{"compound": "BiFe(BO3)2", "space_group": "R-3, #148", "method": "r²SCAN+U", "heat of formation [eV/atom]": -2.1}
{"compound": "MgRhSb", "space_group": "F-43m, #216", "method": "r2SCAN meta-GGA", "heat of formation [eV/atom]": -0.6}
{"compound": "ScSeS", "space_group": "P-1, #2", "method": "r²SCAN+rVV10", "heat of formation [eV/atom]": -1.7}
{"compound": "BaTi6O13", "space_group": "P-1, #2", "method": "HSE06 hybrid DFT", "heat of formation [eV/atom]": -3.2}
{"compound": "MgAu2", "space_group": "I4/mmm, #139", "method": "r2SCAN meta-GGA", "heat of formation [eV/atom]": -0.5}
{"compound": "Ta3Te4S2", "space_group": "C2/m", "method": "r²SCAN+D4", "heat of formation [eV/atom]": -0.7}
{"compound": "ScHfN2", "space_group": "R-3m, #166", "method": "r2SCAN meta-GGA", "heat of formation [eV/atom]": -2.1}
{"compound": "Li6Pt2Cu", "space_group": "R-3m", "method": "r2SCAN meta-GGA", "heat of formation [eV/atom]": -0.4}